Calculated properties

Crystal, Theory, Remark, Result
Rh2Ge contact on silicon(110), r²SCAN with HSE06 band edges, -, n-type Schottky barrier height 0.47 eV; p-type Schottky barrier height 0.65 eV
aluminum phosphide (110) on a tantalum pentoxide (100) substrate, r²SCAN+rVV10, -, work of separation 0.69 J/m2; minimum distance across the interface d_min 1.74 Å; interfacial dipole -0.21 eV
lanthanum yttrium oxide (100) on a TiPtGe(110) substrate, r²SCAN+rVV10, -, work of separation 2.49 J/m2; minimum distance across the interface d_min 1.84 Å; interfacial dipole -1.37 eV
WTeSe on GaS, r²SCAN+rVV10, -, interfacial binding energy (E_b) 14.87 meV Å⁻²; separation between the two sheets 3.517 Å; interfacial dipole 0.044 eV
silica(101) (P43212) on a Gd3BiO3(100) substrate, r²SCAN+rVV10, -, work of separation 2.25 J/m2; minimum distance across the interface d_min 1.61 Å; interfacial dipole 0.86 eV
copper(I) bromide (110)/AlGaAs2(100) [zincblende (110)] stack, r²SCAN+rVV10 with HSE06 band edges, not checked against measurements, valence band discontinuity ΔE_v (positive if higher in the film) -0.69 eV; conduction band discontinuity ΔE_c (positive if higher in the film) -0.25 eV
copper aluminum disulfide (110)/calcium carbonate (21-34) stack, r²SCAN+rVV10 with HSE06 band edges, -, valence band discontinuity ΔE_v (positive if higher in the film) 3.09 eV; conduction band discontinuity ΔE_c (positive if higher in the film) -0.90 eV
Ta3B2(110) on a NbAu2(11-20) substrate, r²SCAN+rVV10, -, work of separation 5.00 J/m2; minimum distance across the interface d_min 2.73 Å; contact potential -0.29 eV
tin diselenide/bismuth telluride van der Waals heterostructure, r²SCAN+rVV10, -, interfacial binding energy (E_b) 13.35 meV Å⁻²; separation between the two sheets 3.53 Å; interfacial dipole 0.102 eV
TiAl on c-BN(001), r²SCAN with HSE06 band edges, this method failed its lab check, n-type Schottky barrier height 2.13 eV; p-type Schottky barrier height 3.65 eV
divanadium carbide (010) on a hexagonal boron nitride (0001) substrate, r²SCAN+rVV10, this method failed a lab check: work of separation, work of separation 1.05 J/m2
barium carbonate (001) on a RbHoO2(0001) substrate, r²SCAN+rVV10, -, work of separation 0.79 J/m2; minimum distance across the interface d_min 2.66 Å; interfacial dipole 1.72 eV